Calculated properties

Formula, Symmetry, System, Method, Remark, Result
Sn4PbGeS2Te4, Cm, -, N12, -, volume 29.4 Å³/atom
monoclinic Zn2Ge2P3Bi, C2, -, r²SCAN, doubtful, "direction-averaged optical dielectric constant 14.25; n_avg (long-wavelength limit, mean over directions) 3.775"
EuGe2-type barium disilicide, -, -1.5% biaxial strain parallel to (11-20), r2SCAN+SOC, doubtful, average band velocity magnitude at EF 5.701 10⁵ m/s
Cu3VS3Se, R3m, -, r2SCAN+SOC, -, volume 20.0 Å³/atom
tetragonal ZnFe7N2, I4/mmm, -, r²SCAN, -, nearest-neighbor distance averaged over all atoms 2.049 Å; cell length c 7.937 Å
rhombohedral Cd2Ni3Si, R-3m, in the Mg2Ni3Si lattice, mBEEF, -, D(E) averaged from about 0.2 eV below to about 0.2 eV above EF 0.371 states/eV per atom
rhombohedral ordered AgCa0.5Sr0.5Cl3, R3, -, GGA-PBEsol, -, bulk elastic modulus 38 GPa
rhombohedral Zn3Sn2S3Se2, R3m, under an applied pressure of 2 GPa, PET-OMAD-S (machine-learned potential), without LO-TO splitting, highest-frequency Γ mode without LO–TO splitting 259 cm⁻¹
Ba3Lu4O9, R3, +2.4% biaxial strain in the (10-10) plane, GGA-PBEsol, -, static relative permittivity 28.2
Ca3AuN, Pm-3m, -, r²SCAN, -, ΔEf -0.85 eV per atom
tetragonal BaRhIrSi2, I-4m2, -, GGA-PBEsol, -, D(E) averaged from about 0.2 eV below to about 0.2 eV above EF 0.261 states/eV per atom; G_Hill 59.28 GPa; Hill-averaged Young's modulus 142.6 GPa; C11 209.5 GPa; C12 86.00 GPa; C13 48.55 GPa
rhombohedral Pt3Se8, R-3, -, GGA-PBEsol, -, ΔEf -0.24 eV per atom
monoclinic K2AcScSe4, P2/m, -, r²SCAN, -, static relative permittivity 17.1
orthorhombic B2NP, Pmc21, +2.4% biaxial strain parallel to (001), PET-OMat-S (machine-learned potential), -, volume 9.1 Å³/atom
cubic W6RuCo, Pm-3, -, r²SCAN, -, volume 15.0 Å³/atom
rhombohedral Ga7P5Sb2, R3m, in the In7P5Sb2 lattice, HSEsol, -, calculated bandgap 0.00 eV
RbLi2F3, I4/mmm, -, PET-MAD-S 1.6+D3(BJ) (machine-learned potential), -, G_Hill 23.81 GPa; Hill-averaged Young's modulus 62.21 GPa; Voigt-Reuss-Hill Poisson ratio ν_VRH 0.307
rhombohedral PtNiSi4, R-3m, -, HSE, -, volume 14.5 Å³/atom
tetragonal Sr4Sb2O, I4mm, -, PBEsol+D3, doubtful, Debye characteristic temperature from elastic data 266.2 K
GaScAl2N4, Cm, -, MACE-MPA-0 (machine-learned potential), -, polycrystalline shear wave velocity 4.954 km s⁻¹; Debye characteristic temperature from elastic data 772.1 K
trigonal Ti3SeO5, P31m, -, r2SCAN+D3(BJ), doubtful, average electron effective mass 2.18 m0
hexagonal Mg2TaAlB8, P6/mmm, -, HSE, -, calculated bandgap 0.00 eV
tetragonal In2GaSb3, I-4m2, -, DFT-LDA, without LO-TO splitting, highest-frequency Γ mode without LO–TO splitting 207 cm⁻¹
cubic Ba2CrSbO6, Fm-3m, +1.5% biaxial strain parallel to (111), PBE0, -, volume 13.3 Å³/atom